Computed values

* Co8NiAg [P3m1]: rMS-RPBEl N(E) within ~0.2 eV of E<sub>F</sub> 0.670 states/eV per atom, spin polarisation in the vicinity of the Fermi level -57.76 %, highest spin moment of any atom 1.805 μ_B
* Se2Br [C2/m]: SevenNet-l3i5+D3(BJ) (machine-learned potential) (remark: doubtful: it relaxed to a cell whose proportions differ from the given one's by over 8%) isotropic shear modulus μ (Hill approximation) 7.33 GPa, VRH Young's modulus 20.28 GPa, Hill-averaged Poisson ratio 0.384
* Al<sub>12</sub>PtNi [P-1, No. 2]: r²SCAN distance from Ni to its farthest first-shell neighbor 2.921 angstrom
* Ti5In11 [P4mm]: PBEsol E<sub>form</sub> -0.15 eV per atom